Computed values

Calculations on TiPt2S3Se3 (space group P3m1, no. 156) with r2SCAN+D3(BJ) yield a cell volume per atom of 20.3 Å^3/atom.